Q: What does r²SCAN+rVV10 give for the band of the Ge-H stretch of GeH bonded to Ge and two Si (2 modes per cell) at the reacting site after the step H* + H* → H2(g) (with one atom from each of two neighbouring top atoms that aren't dimerised (GeH-H and GeH-H); each site atom also has an outer H) on H-terminated Si(001)-(2×1) (2.4 nm² cell) (remark: not checked against measurements; this method's intensities are noisy on Si and Ge, and weak ones by twofold or more; the product may have lower forms)?
A: The IR intensity per cell with the field normal to the surface is 53 km/mol.

Task: estimate the rev-vdW-DF2 result for the band of the C-C stretch of CH bonded to two C (mixed with the bend of CH bonded to two C; the highest in wavenumber of 4 such; 2 modes per cell) at the reacting site after the step O-H* + SiPh(OMe)3 → O-SiPh(OMe)2* + MeOH on α-cristobalite SiO2(101) with 4.9 single silanols per nm² (1.6 nm² cell) (remark: not checked against measurements; the product may have lower forms).
Answer: IR intensity per cell with the field normal to the surface 3.0 km/mol